Computed values

RhNi(100) slab (I4$_{1}$/amd), 5.4 Å slab by HSEsol (remark: doubtful) → work function φ 4.67 eV